First-principles data

tetragonal Ni5Pt2Fe3 (P4/mmm) by LDA -> total magnetic moment per atom 1.11 Bohr magnetons per atom
orthorhombic CoFeMn2 (Imm2) by GGA-PBEsol -> softest optical mode frequency at q = 0 (negative if unstable) 157.0 1/cm
tetragonal AuRhCo (P4/nmm) by GGA-PBEsol -> D_calc 14.42 g/cm³, mean distance to the closest neighbouring atom 2.581 Å, lattice parameter along the a axis 2.703 Å, lattice constant c 11.31 Å, average distance from the Co site to its 12 nearest neighbors 2.641 Å
MgZnPt6 (Fm-3m), -2.4% biaxial strain in the (111) plane by HSE -> average DOS within approximately ±0.2 eV of the Fermi level 0.687 states/eV per atom, strain energy per atom 24.02 meV/atom, mean in-plane stress σ_∥ (positive = tensile) -11.50 GPa
orthorhombic CdMgS2 (Pmc21) by HSE -> cell volume per atom 24.0 Å³/atom
monoclinic Al5GaP4As2 (Cm), -1% biaxial strain in the (001) plane by GGA-PBEsol -> directional harmonic mean hole mass ⟨1/m_h*⟩⁻¹ 0.351 m₀, strain energy per atom 1.968 meV/atom, mean in-plane stress σ_∥ (positive = tensile) -1.473 GPa
trigonal Pb2Be2SSe3 (P3m1) by HSE -> calculated E_g^dir 1.315 eV
TaVTi2Se8 (P-1), on the lattice of TaVSn2Se8 by r²SCAN -> calculated band gap E_g 0.00 eV
Al6TeSe2S3 (P3m1), on the lattice of Ga6TeSe2S3 by HSE06+D3 -> calculated E_g^dir 2.060 eV, median energy of optical transitions 6.305 eV
orthorhombic CuPdTi4 (Cmmm) by AM05 (remark: doubtful: it includes the strain energy of another functional's geometry) -> ΔE relative to P4/mmm 3.23 meV/atom
tetragonal GaInCdGeN4 (I-4) by HSE -> cell volume per atom 13.1 Å³/atom
monoclinic SnSO3 (P21/m) by GGA-PBEsol (remark: without LO-TO splitting) -> highest phonon wavenumber at q = 0 (without LO–TO splitting) 897 1/cm
rhombohedral In3Se4 (R-3m), at 2 GPa by HSE06+D3(BJ) -> cell volume per atom 23.2 Å³/atom
trigonal Ga3PAs2 (P-3m1), on the lattice of In3PAs2 by rMS-RPBEl -> average DOS within approximately ±0.2 eV of the Fermi level 0.621 states/eV per atom
monoclinic Sc4H11F (Cm) by PET-MAD-S 1.6 (machine-learned potential) -> G_H 54.13 GPa, Young's modulus (Voigt–Reuss–Hill average) 133.8 GPa, ν_VRH 0.236, speed of sound (longitudinal, polycrystalline) 7.520 km/s, v_t (polycrystal) 4.421 km/s, Debye temperature derived from elastic moduli 733.5 K
montroydite (HgO) (Pnma) by PBEsol+D3(BJ) (remark: doubtful: it relaxed to a cell whose proportions differ from the given one's by over 8%; without LO-TO splitting) -> highest phonon wavenumber at q = 0 (without LO–TO splitting) 459 1/cm
hexagonal AlNiLa (P-6m2) by MS-PBEl -> cell volume per atom 21.8 Å³/atom
orthorhombic Fe6Mn5Si (Immm) by MACE-MPA-0 (machine-learned potential) -> G_H 90.69 GPa, Young's modulus (Voigt–Reuss–Hill average) 217.7 GPa, ν_VRH 0.200, speed of sound (longitudinal, polycrystalline) 5.493 km/s, v_t (polycrystal) 3.363 km/s, Debye temperature derived from elastic moduli 496.9 K
C18H10Cl2O2Se2 (P-1) by HSE06+D3(BJ) -> calculated band gap E_g 1.83 eV
monoclinic Si4Ge7C5 (Pm) by SOGGA (remark: doubtful: it includes the strain energy of another functional's geometry) -> formation energy 0.49 eV atom⁻¹
monoclinic MnO4 (P2/m), spins alternating (001) planes by LDA -> average DOS within approximately ±0.4 eV of the Fermi level 0.678 states/eV per atom, largest atomic spin magnetic moment 0.800 Bohr magnetons
PtRh4 (I4/m) by GGA-PBEsol -> cell volume per atom 13.8 Å³/atom
A-type La2O3, +4.5% shear strain between [1-100] and [0001] by GGA-PBEsol -> strain energy per atom 6.622 meV/atom, shear component of the stress tensor 2.965 GPa
tetragonal Ni8MoV (P4/m) by r²SCAN -> average DOS within approximately ±0.2 eV of the Fermi level 1.114 states/eV per atom, G_H 95.91 GPa, Young's modulus (Voigt–Reuss–Hill average) 254.2 GPa, c11 343.9 GPa, c12 174.6 GPa, c13 206.9 GPa